r²SCAN+U gives SrFe(PO4)F2 (P21/c, No. 14) an electrons per atom (filled shells, Fe 3d) of 5.6, a band centre from the valence band top (filled shells, Fe 3d) of -6.10 eV, an electrons per atom (filled shells, P 3p) of 1.0, a band centre from the valence band top (filled shells, P 3p) of -4.89 eV, an electrons per atom (filled shells, O 2p) of 5.1 and a band centre from the valence band top (filled shells, O 2p) of -2.67 eV.

r²SCAN+rVV10 predicts that Ba2Bi2S5 (C2/m, No. 12) has an electrons per atom (filled shells, Ba 5p) of 6.0, a band centre from the valence band top (filled shells, Ba 5p) of -12.58 eV, an electrons per atom (filled shells, Bi 6s) of 2.0, a band centre from the valence band top (filled shells, Bi 6s) of -10.03 eV, an electrons per atom (filled shells, Bi 6p) of 2.2 and an electrons per atom (filled shells, S 3p) of 5.0.